{"compound": "trigonal Ca2(O2)F2", "space_group": "P-3m1", "system": "gap: HSE06, wavelength: 589, thickness: 500", "method": "an independent-particle absorption spectrum (r2SCAN, shifted to HSE06's gap)", "ν_d": 70.0}
{"compound": "triclinic Cs2S2O7", "space_group": "P1", "system": "gap: HSE06, wavelength: 589, thickness: 500", "method": "an independent-particle absorption spectrum (PBEsol, shifted to HSE06's gap)", "ν_d": 71.5}